DFT results

According to PBEsol, NbC (niobium carbide) [P6̄m2] has a density of 7.677 g/cm³, a mean distance to the nearest neighbour of 2.258 Å, a lattice constant a of 3.027 Å, a lattice constant c of 2.859 Å and a mean distance from the Nb site to its 6 nearest neighbours of 2.258 Å. Experimentally, NbC (Fm-3m) has a density of 7780 kg/m³ (298 K).
At the PBEsol level, AlNiBN [P4/nmm] shows a density of 4.983 g/cm³, a mean distance to the nearest neighbour of 1.676 Å, a lattice constant a of 3.368 Å, a lattice constant c of 6.493 Å and a mean distance from the Al site to its 13 nearest neighbours of 2.479 Å.
According to PBEsol, L12 ZrIr3 [Pm-3m] has a density of 18.24 g/cm³, a mean distance to the nearest neighbour of 2.780 Å, a lattice constant a of 3.932 Å and a mean distance from the Zr site to its 12 nearest neighbours of 2.780 Å. Experiment gives it a = 3.94 Å (L1_2).
At the PBEsol level, HfNbN [P4/nmm] shows a density of 11.46 g/cm³, a mean distance to the nearest neighbour of 2.169 Å, a lattice constant a of 3.261 Å, a lattice constant c of 7.781 Å and a mean distance from the Hf site to its 5 nearest neighbours of 2.281 Å.
At the PBEsol level, rock-salt strontium sulfide [Fm3̄m] shows a density of 3.722 g/cm³, a mean distance to the nearest neighbour of 2.989 Å, a lattice constant a of 5.978 Å and a mean distance from the Sr site to its 6 nearest neighbours of 2.989 Å. Experiment gives it a density of 3.7 g/cm³ (NaCl type) and a = 6.02 Å (298 K).
According to PBEsol, MgCu2-type ZrZn₂ (uniaxial strain ∥ [001]: -2%) has a density of 7.712 g/cm³, a mean distance to the nearest neighbour of 2.694 Å, a shortest distance from Zn to its first shell of neighbours of 2.555 Å, a longest distance from Zn to its first shell of neighbours of 2.589 Å and a mean transverse strain of 0.597 %. As measured, unstrained ZrZn2 (cubic, Fd-3m) has a density of 7.16 g/cm³.
At the PBEsol level, SbGaP₂ [R3m] shows a density of 4.178 g/cm³, a mean distance to the nearest neighbour of 2.419 Å, a lattice constant a of 3.812 Å, a lattice constant c of 24.01 Å and a mean distance from the Sb site to its 4 nearest neighbours of 2.821 Å.
According to PBEsol, intermetallic Ba₃Li [Fm3̄m] has a density of 3.606 g/cm³, a mean distance to the nearest neighbour of 3.972 Å, a lattice constant a of 9.172 Å, a mean distance from Ba to its 8 nearest neighbours of 3.972 Å and a mean distance from Li to its 8 nearest neighbours of 3.972 Å.
According to PBEsol, the tin silicide SnSi₂ [I4̄m2] has a density of 3.963 g/cm³, a mean distance to the nearest neighbour of 2.487 Å, a lattice constant a of 4.096 Å, a lattice constant c of 17.47 Å and a mean distance from the Sn site to its 4 nearest neighbours of 2.566 Å.
At the PBEsol level, the zinc mercury telluride Zn₃HgTe₄ [P4̄3m] shows a density of 6.383 g/cm³, a mean distance to the nearest neighbour of 2.659 Å, a lattice constant a of 6.180 Å, a mean distance from Zn to its 4 nearest neighbours of 2.640 Å and a mean distance from Hg to its 4 nearest neighbours of 2.789 Å.
At the PBEsol level, intermetallic CuPt [P6̄m2] shows a density of 15.97 g/cm³, a mean distance to the nearest neighbour of 2.643 Å, a lattice constant a of 2.697 Å, a lattice constant c of 4.270 Å and a mean distance from the Cu site to its 12 nearest neighbours of 2.670 Å. Experiment gives CuPt (hongshiite, R-3m) a density of 15.75 g/cm³.
At the PBEsol level, the tantalum silicide TaSi [Pm3̄m] shows a density of 11.40 g/cm³, a mean distance to the nearest neighbour of 2.704 Å, a lattice constant a of 3.123 Å and a mean distance from the Si site to its 8 nearest neighbours of 2.704 Å.
At the PBEsol level, antifluorite sodium telluride shows a density of 3.031 g/cm³, a mean distance to the nearest neighbour of 3.137 Å, a lattice constant a of 7.245 Å and a mean distance from the Na site to its 4 nearest neighbours of 3.137 Å. In experiments on it, the density is 2.9 g/cm³ and a = 7.329 Å (antifluorite).
According to PBEsol, hcp tin has a density of 7.507 g/cm³, a mean distance to the nearest neighbour of 3.301 Å, a lattice constant a of 3.372 Å, a lattice constant c of 5.332 Å and a shortest distance from Sn to another atom of 3.301 Å. In experiments on Sn (β (white), I41/amd), the density is 7.31 g/cm³ (293 K).
At the PBEsol level, rock-salt lanthanum antimonide (biaxial ε_∥ = -3%, (001) plane) shows a density of 6.810 g/cm³, a mean distance to the nearest neighbour of 3.130 Å, a shortest distance from La to its first shell of neighbours of 3.130 Å, a longest distance from La to its first shell of neighbours of 3.245 Å and a strain normal to the (001) plane of 0.578 %.
At the PBEsol level, intermetallic Pt₃Au [Pm3̄m] shows a density of 20.99 g/cm³, a mean distance to the nearest neighbour of 2.797 Å, a lattice constant a of 3.955 Å, a mean distance from Pt to its 12 nearest neighbours of 2.797 Å and a mean distance from Au to its 12 nearest neighbours of 2.797 Å.